DFT results

1. bare tungsten(110), Mo(CO)6 adsorbed on a full inhibitor layer of 1-hexyne (bound by BuCCH → C6H9* + ½ H2; 5.4 per nm²), 1.48 nm² periodic slab, gas held at 10 Pa: transition-state theory on rev-vdW-DF2//r2SCAN+rVV10 (remark: not checked against measurements; with estimated vibrations) log10 of the equilibrium site occupancy (fraction of sites) by the intact molecule at 250 °C, neglecting reactions -10.1
2. Ag (Fm-3m), Re on Ag's site at the top of the slip by 1/6[11-2] on (111): r2SCAN (remark: not checked against measurements) ΔE$_{seg}$ (site adjacent to the fault plane, nearest position, negative = segregation favored) 0.072 eV, segregation energy at the lowest-energy site near the fault (negative = bound) 0.003 eV, Δγ per 1% of sites (dilute random solution estimate) 3.6 mJ/m²
3. gas-phase dissociation AlMe3(SMe2) → AlMe3 + Me2S: B2GP-PLYP-D3(BJ)//ωB97X-D3(BJ) (remark: not checked against measurements) bond dissociation energy D_0 0.75 eV
4. Si(100)-(2×1) with Cl-Si-Si-Cl surface dimers (one Cl per dimer atom), reaction Cl* + MoO2Cl2 → MoO2Cl3* (bound by one of its O in the place of that Cl), 1.18 nm² periodic slab, gas held at 10 Pa: transition-state theory on HSE06-D3(BJ)//r2SCAN+rVV10 (remark: r2SCAN+rVV10 missed its lab check on sticking probabilities; with estimated vibrations) log10 k$_{fwd}$ (k$_{fwd}$ in s⁻¹, adsorbed reactant) at 250 °C 5.5
5. gaseous AlH2(NEtMe), name: (ethylmethylamido)dihydridoaluminium: PBE0-D3(BJ)//ωB97X-D3(BJ) (remark: not checked against measurements) AIE 7.82 eV
6. Ge-Ge bond-breaking attack of HF$_{2}$⁻(aq) on the GeH(GeH$_{3}$)F-GeH$_{3}$ cluster model of germanium, plus 3 explicit H2O, etchant conc. 1 M, proceeding associatively: B3LYP-D4/C-PCM (remark: this method missed its lab check; ωB97M-V's barriers for Ge and SiGe are far above those from measured etch rates) Gibbs free energy increase at 25 °C between the two points that define the ωB97M-V barrier 149.6 kJ mol⁻¹
7. 4H-SiC (P63mc), B on Si's site next to a vacancy of Si, on the hexagonal site of Si and the hexagonal site of Si, net spin 2 μB at charge -1 and 3 μB at charge -2, in a metastable form at charge -1: r2SCAN (remark: may be a broken-symmetry spin state; the spin is unsure; the pair isn't bound at some charges) ΔQ (-1/-2) 0.57 amu^½ Å, max. atomic displacement, -1/-2 0.06 Å
8. gaseous AsHMe, name: hydrido(methyl)arsenic: ωB97M-V//ωB97X-D3(BJ) (remark: not checked against measurements) vertical ionisation energy (VIE) 8.51 eV, vertical electron affinity EA_v 0.82 eV, adiabatic electron affinity E$_{ea}$ 0.88 eV, vertical detachment energy (VDE) of the anion 0.89 eV
9. orthorhombic Mo$_{2}$NiB$_{2}$, relaxed using the r2SCAN functional, a the shortest axis and c the longest: r2SCAN + Boltzmann transport with a constant relaxation time (remark: this method missed its lab check on Hall coefficients for a constant mean free path) ordinary low-field Hall coefficient R$_{H}$ for B ∥ a at 295 K (negative for electrons) 6.08 ×10⁻¹⁰ m³/C, normal Hall coefficient at 295 K (low field along b, negative for n-type conduction) -5.46 ×10⁻¹⁰ m³/C, R$_{H}$ (ordinary, B → 0, B ∥ c, T = 295 K, negative if electron-like) 3.42 ×10⁻¹⁰ m³/C, ordinary R$_{H}$ at 295 K (low-field limit, directional average, negative if electron-like) 1.35 ×10⁻¹⁰ m³/C
10. regular In-O bonding site near the all-amorphous interface of HfO$_{2}$ on InGaZn$_{4}$O$_{7}$, 0.7 Å into the amorphous InGaZn4O7 from interface 2, total charge 0, reaction: In-O + H2 → In-H + H-O: r2SCAN (remark: one path at one site in one model; not checked against measurements) relative energy of the initial state (zero: separated neutral site and H$_{2}$ gas molecule) 0.11 eV, energy at the top of the minimum-energy path relative to the unreacted neutral site and isolated H$_{2}$ 1.56 eV, relative energy of the final state (zero: separated neutral site and H$_{2}$ gas molecule) 0.25 eV
11. a-SiO$_{2}$ with a surface OH coverage of 4.1 per nm², reaction O-H* + HfCl4 → O-HfCl3* + HCl at a full inhibitor layer of tris(dimethylamino)(methyl)silane (bound by SiMe(NMe2)3 + H* → SiC5H15N2* + C2H7N; 1.4 per nm²), less one molecule per cell,, lateral cell area: 1.45 nm²: optB88-vdW//r2SCAN+rVV10 (remark: not checked against measurements; one patch of a glass that a learned potential made; the slab has a lower form) transition-state energy relative to the separated reactants -0.86 eV, activation barrier from the adsorbed state 0.60 eV, inhibitor-induced shift in transition-state energy (inhibited minus uninhibited surface, each at its best site) -0.17 eV, reaction energy to the adsorbed products, relative to the separated reactants -1.24 eV, E(separated products) − E(separated reactants) -0.72 eV
12. clean GaAs(001)-(2×4)β2, reaction Ga(CH3)3(g) → Ga(CH3)2* + CH3* (dissociative adsorption; Ga(CH3)2 goes to the As atom and CH3 to the Ga atom) at a threefold atom at the trench's edge and the dimer atom that it bears (bare Ga and bare As), 2.55 nm² slab cell: ωB97M-V//r2SCAN+rVV10 (remark: not checked against measurements) adsorption energy before reaction (negative if bound) -0.66 eV, reaction energy ΔE, separated reactants → product -1.56 eV
13. InGaZnO$_{4}$ (amorphous, quench rate = 3 K/ps), O atom (neighbours Ga at 1.90 Å (which has 4 O), Ga at 1.90 Å (4 O), Ga at 1.98 Å (4 O)), quenched structure 3, no defects, broadening of 1 eV, energy axis shifted so the ZnO peak matches experiment: r2SCAN with a full core hole (remark: such values missed their lab check; a learned potential made the glass) onset energy of the oxygen K-edge NEXAFS spectrum at the 0.25 Mb level 532.79 eV, spectral centroid E$_{c}$ of the oxygen K-edge absorption in the range 528 to 548 eV 538.51 eV, 1st peak energy in O K-XANES (of 2 peaks) 535.0 eV, O K-edge absorption peak energy (2nd of 2 peaks) 536.7 eV
14. CH$_{3}$CH(CH)CH$_{3}$* → CH$_{3}$CH(C)CH$_{3}$* + H* on Al/Ni-terminated NiAl(110): optB88-vdW//rev-vdW-DF2 (remark: not checked against measurements) ΔE$_{rxn}$ (species adsorbed separately) -0.29 eV
15. CuAl$_{2}$ (I4/mcm), interstitial N diffusion, ∥ [001], fastest axis: r2SCAN + harmonic transition-state theory (remark: not checked against measurements) log10 of the diffusion coefficient in m²/s at 100 °C -29.7, log10 of the diffusion coefficient in m²/s at 400 °C -19.0, log10 of the diffusion coefficient in m²/s at 800 °C -14.0, apparent activation energy of the diffusion coefficient at 400 °C 1.78 eV, base-10 logarithm of the Arrhenius prefactor for diffusion in m²/s at 400 °C -5.7
16. pristine α-Al$_{2}$O$_{3}$(0001), ordered monolayer of the phosphonic acid C18H39O3P (R-PO(OH)2 → RPO3H* + H*, R = octadecyl, H* on a surface anion): rev-vdW-DF2 (remark: not checked against measurements; a small difference, which magnifies errors; at one density or more, protons moved, so the layer isn't quite the equation's product; at one density or more, includes a rearrangement of the surface) ΔE per added molecule (2.56 → 3.41 molecules/nm², ΔE < 0 favorable) -2.9 eV, ΔE per added molecule (3.41 → 5.11 molecules/nm², ΔE < 0 favorable) -4.3 eV
17. the reaction Sc(MeCp)* → Sc* + (MeCp)* on Al/Sc-terminated Al3Sc(111): harmonic transition-state theory on r2SCAN+rVV10//rev-vdW-DF2 (remark: the same calculation in rev-vdW-DF2 missed its lab check on barriers; a much lower path may exist; DFT didn't follow the whole path) log10 k$_{fwd}$ (s⁻¹) at 200 °C -13.1, log10 k$_{fwd}$ (s⁻¹) at 300 °C -8.6, log10 k$_{fwd}$ (s⁻¹) at 400 °C -5.4, log10 of the site-normalized backward rate constant in s⁻¹ at unit coverages, 300 °C 5.2
18. the reaction cyclo[CH(SiI2)CHCHCHCH]* → (Cp)* + SiI2* on Si-terminated CoSi2(111): harmonic transition-state theory on rev-vdW-DF2 (remark: this method missed its lab check on barriers) log10 k$_{fwd}$ (s⁻¹) at 200 °C 9.6, log10 k$_{fwd}$ (s⁻¹) at 300 °C 10.3, log10 k$_{fwd}$ (s⁻¹) at 400 °C 10.9, log10 of the site-normalized backward rate constant in s⁻¹ at unit coverages, 300 °C 8.9
19. gas-phase reaction [ZnHCl]2 → 2 ZnHCl: a collision-limit estimate on PBE0-D3(BJ) (remark: not checked against measurements) upper limit of log10 k∞ (k∞ in s⁻¹) at 200 °C 8.0, upper limit of log10 k∞ (k∞ in s⁻¹) at 300 °C 9.4, upper limit of log10 k∞ (k∞ in s⁻¹) at 400 °C 10.4
20. the aqueous cleavage of the Zr-O bond of Zr(OH)2F-OZr(OH)3 (a cluster model of ZrO2) by HF, 3 further explicit waters, etchant at 1 mol/L, a path on which the metal first binds the new group: LC-ωPBE-D3(BJ)/SMD//B3LYP-D4 (remark: this method missed its lab check; includes the metal's uptake of water; the metal may hold too few waters; forms with a further bridge, which can be much lower, were left out) relative Gibbs energy of the pre-reactive complex (25 °C, separated reactants as zero) -70.2 kJ mol⁻¹, Gibbs free energy difference ΔG at 25 °C of transition state 1 (Zr-F formation accompanied by H transfer) with respect to the sum of the isolated reactants -34.1 kJ mol⁻¹, free energy at 25 °C of the intermediate with the bond unbroken and a new non-aqua ligand on the metal centre, relative to the isolated reactants -90.5 kJ mol⁻¹, Gibbs free energy of TS2 (Zr–O bond cleavage) relative to the separated reactants at 25 °C -80.5 kJ mol⁻¹, ΔG(separated reactants → product complex) at 25 °C -96.8 kJ mol⁻¹
21. surface-chlorinated monoclinic HfO$_{2}$($\bar{1}$11) (Cl coverage: 9.2 atoms/nm²), ligand transfer Cl* + Sn(acac)2 → acac* + SnCl(acac), which hands acac to a top Hf atom (originally bonded to 4 O and 3 Cl), lateral cell area of 1.31 nm²: r2SCAN+rVV10 (remark: includes the strain of a crowded layer; the saddle may be that of another motion) ZPE correction to E$_{a}$ (from the adsorbed state) -0.01 eV, zero-point contribution to the energy of the transition state above the separated reactants -0.01 eV
22. the reaction CH3CH2CH2CH3* → CH3CH2CH2CH2* + H* on Ru(10-11): harmonic transition-state theory on r2SCAN+rVV10//rev-vdW-DF2 (remark: the same calculation in rev-vdW-DF2 missed its lab check on barriers) log10 k$_{fwd}$ (s⁻¹) at 200 °C 7.5, log10 k$_{fwd}$ (s⁻¹) at 300 °C 8.3, log10 k$_{fwd}$ (s⁻¹) at 400 °C 8.9, log10 of the site-normalized backward rate constant in s⁻¹ at unit coverages, 300 °C 2.4, log10 of the reactive sticking coefficient at 300 °C -0.8
23. the reaction Ti(CH3)2Cp2* → Ti(CH2)(CH3)Cp2* + H* on Si-terminated C54-TiSi2(111): RPBE//rev-vdW-DF2 (remark: this method puts whole depositions too far uphill) ΔE$_{rxn}$ (species adsorbed separately) -0.15 eV
24. argutite (GeO$_{2}$), substitutional Y impurity at the Ge site, q = -1, defect density 1×10²⁰ cm⁻³, without phonon-carrier scattering, orientational average: PBEsol (partly with r2SCAN force constants) + T-matrix and Boltzmann transport (remark: the same calculation in r2SCAN missed its lab check on dopants that give free carriers; the defect's scattering is probably a little low; rough, as an atom is too loosely held to be harmonic) κ$_{lat}$ at room temperature with boundary scattering (L = 20 nm) 11.6 W m⁻¹ K⁻¹, κ$_{lat}$ at room temperature with boundary scattering (L = 100 nm) 19.5 W m⁻¹ K⁻¹, κ$_{lat}$ at room temperature with boundary scattering (L = 1000 nm) 28.6 W m⁻¹ K⁻¹
25. gaseous GeCl3(NHiPr): PBE0-D3(BJ) total dipole moment 2.91 D, E$_{HOMO}$ -7.70 eV, calculated HOMO-LUMO energy gap 6.17 eV, zero-point energy (ZPE) 302.4 kJ mol⁻¹, S°(298 K) 456 J/(mol K), harmonic vibrational frequency of the most intense IR band 448 cm⁻¹
26. dissociation of adsorbed AlHCl into AlCl* and H* on Al-terminated Al$_{3}$Ta(110): rev-vdW-DF2 (remark: this method puts whole depositions too far uphill) ΔE$_{rxn}$ (species adsorbed separately) 0.63 eV
27. tetragonal (P42/nmc) HfO2 with Cd on 3.12% of the cation sites and compensating vacancies on 1.56% of the O sites, stress-free, one quasi-random Hf31CdO63 cell: r2SCAN (remark: the same calculation in r2SCAN+rVV10 missed its lab check; the tetragonal cell has distorted in this method) relative energy with respect to the ferroelectric Pca2_1 phase 60.6 meV per formula unit
28. [Fe(CN)$_{3}$(H$_{2}$O)$_{3}$]- (solvent: water), octahedral, quintet, ligand bound by 3 C; ligand, in any protonation state: cyanide: ωB97M-V/SMD//B3LYP-D4 with 12 explicit outer waters (remark: a species may have a lower form) total outer-water charge (IAO) 0.04 e
29. amorphous indium gallium zinc oxide with an atomic ratio of In:Ga:Zn = 2:1:2, Zn atom (with a share of the trapped electrons; neighbours O at 2.01, 2.14 and 2.16 Å; nearest metal In at 2.66 Å; 2.72 Å from the defect) at interstitial H (charge -1; as a hydroxyl; nearest metals Zn at 2.5 Å, In at 2.6 Å, Ga at 2.6 Å, Zn at 2.6 Å and Zn at 2.7 Å): HSE06 on r2SCAN geometries (remark: such values missed their lab check; a learned potential made the glass; it may ionize in a larger cell; metals trap two of the electrons, and in HSE06 such forms are almost never as stable as charge +1) ⁶⁷Zn quadrupolar coupling constant C_Q -12.2 MHz, EFG asymmetry parameter η 0.52
30. 2H-WS$_{2}$ (P6$_{3}$/mmc), B in an interstitial position: r2SCAN+rVV10 closest boron–sulfur distance, charge state +1 1.66 Å, closest boron–sulfur distance, charge state 0 1.68 Å, closest boron–sulfur distance, charge state -1 1.71 Å
31. single gas-phase pair of neutral Mg and Cd atoms, zero of energy at infinitely separated atoms, lowest electronic state obtained: scalar-relativistic MP2 (remark: not checked against measurements) V(r = 1.8 Å) 5.554 eV, V(r = 2 Å) 2.986 eV, V(r = 2.2 Å) 1.585 eV, V(r = 2.4 Å) 0.814 eV, V(r = 2.6 Å) 0.394 eV, V(r = 2.8 Å) 0.168 eV
32. gas-phase reaction ZrCl4(C2H4) → ZrCl4 + C2H4: CCSD(T)//PBE0-D3(BJ) (remark: not checked against measurements) BDE at 298 K 18.1 kJ mol⁻¹